Calculated properties

According to r²SCAN+rVV10, one Kr atom in amorphous GeS2 (at one cell's bottleneck, in a ring of 12 Ge and 12 S atoms, centred 2.74 Å from the nearest atom of the undisturbed glass, closest contact Kr to S 3.21 Å, at the transition state) (remark: a learned potential made the glass) has a Bader charge of Kr of -0.01 e, a largest displacement of an atom of the glass of 0.55 Å and a strain energy of the glass of 0.28 eV.